First-principles data

We ran HSE on a Ge dangling bond (backed by three Si) with added H near the interface of SiO2 on relaxed Si0.75Ge0.25(001) (0.6 Å into the Si0.75Ge0.25 from interface 2) (remark: one site in one model; a lower structure may be missing; this method missed its lab check) and found that its binding energy (positive if bound) relative to interstitial H 8.6 Å into the Si0.75Ge0.25 (Fermi level at the VBM of Si0.75Ge0.25) is 2.04 eV, its binding energy (positive if bound) relative to interstitial H 8.6 Å into the Si0.75Ge0.25 (Fermi level at mid-gap of Si0.75Ge0.25) is 2.36 eV and its binding energy (positive if bound) relative to interstitial H 8.6 Å into the Si0.75Ge0.25 (Fermi level at the CBM of Si0.75Ge0.25) is 1.39 eV.